[optB86b-vdW on r2SCAN geometries] dinickel silicide [Pnma], K diffusion by exchange with a vacancy, Ni-substitutional, in a pair with V_Ni, axes chosen so that c > a > b (remark: not checked against measurements; an upper bound; activation energies built on it missed their lab check): migration barrier (along [010]) = 1.66 eV, upper bound on the migration barrier (in all three dimensions) = 1.67 eV, top of the highest hop in which the guest moves (above the lowest guest-vacancy pair) = 1.67 eV
[PBEsol on r2SCAN geometries] titanium silicon carbide [P6₃/mmc], Mn diffusion by exchange with a vacancy, on the Si sublattice, in a pair with one Si vacancy (remark: not checked against measurements; activation energies built on it missed their lab check): migration barrier (within the (001) plane) = 0.87 eV, top of the highest hop in which the guest moves (above the lowest guest-vacancy pair) = 0.59 eV
[RPBE on r2SCAN geometries] NbN [P-6m2], Ir migration by the vacancy mechanism, on Nb's site, paired with a vacancy of Nb (remark: not checked against measurements; activation energies built on it missed their lab check): migration barrier (within the (001) plane) = 3.30 eV, upper bound on the migration barrier (in all three dimensions) = 3.93 eV, top of the highest hop in which the guest moves (above the lowest guest-vacancy pair) = 3.14 eV
[PBEsol on r2SCAN geometries] Ni2Al3 [P-3m1], Li migration by the vacancy mechanism, on Al's site, paired with a vacancy of Al (remark: not checked against measurements; an upper bound; activation energies built on it missed their lab check): migration barrier (within the (001) plane) = 0.85 eV, upper bound on the migration barrier (in all three dimensions) = 1.22 eV, top of the highest hop in which the guest moves (above the lowest guest-vacancy pair) = 0.29 eV
[PBEsol on r2SCAN geometries] Nb₄N₃ [I4/mmm], Re interstitial migration (remark: not checked against measurements; a lower path may be missing): migration barrier (within the (001) plane) = 2.63 eV, migration barrier (in all three dimensions) = 3.15 eV, solution energy at the highest saddle (against bulk Re) = 9.88 eV
[r²SCAN] Ag [Fm-3m], Nb migration by the vacancy mechanism, path: the lowest for long-range travel, on Ag's site, paired with a vacancy of Ag: migration barrier = 0.86 eV
[r²SCAN] vanadium nitride [P-6m2], Li diffusion by exchange with a vacancy, substituting for V, as a complex with a vacant V site (remark: not checked against measurements; a structure wasn't relaxed in its final electronic state; activation energies built on it missed their lab check): migration barrier (within the (001) plane) = 2.05 eV, upper bound on the migration barrier (in all three dimensions) = 3.20 eV, top of the highest hop in which the guest moves (above the lowest guest-vacancy pair) = 0.49 eV
[r²SCAN] diffusion of the pair of substitutional W and a vacancy on Al sites along the Σ5 (310)[001] symmetric tilt grain boundary in CsCl-type RhAl (remark: not checked against measurements; not relaxed in its magnetic state): migration barrier (along [001]) = 1.83 eV, migration barrier in the easiest direction minus the bulk's = -1.91 eV, migration barrier in the easiest direction minus the bulk's, plus the segregation energy = -3.21 eV